{"formula": "P hopping along Si³⁺-S(for O)-Si⁴⁺ at a Si(001)/SiO2 interface, model B (across 10: Si-O-Si 138°) with charge +1", "xc": "HSE", "energy change in the hop [eV]": 0.155, "migration barrier [eV]": 0.418}